Computed values

crystal  symmetry  method  remark  formation energy [eV per atom]
TaNbSnTe6  Cm, monoclinic  BEEF-vdW  -  -0.27
Ta3Mo5  Im-3m  r2SCAN+SOC  -  -0.17
MgBe2Hg9S6Te6  Cm, monoclinic  GGA-PBEsol  -  -0.27
VTlF2  R-3m, rhombohedral  HSE06 hybrid DFT  doubtful: it includes the strain energy of another functional's geometry  -2.26
413 MAX phase Ti4AlN3  -  MS1  doubtful: it includes the strain energy of another functional's geometry  -1.51
Au7CuAl2  I4/mmm, tetragonal  r2SCAN meta-GGA  -  -0.19
ScNiAlN  P4/nmm, tetragonal  r2SCAN+rVV10  -  -1.08
HfVAu4  P4/mmm  PET-OMat-S (machine-learned potential)  -  -0.31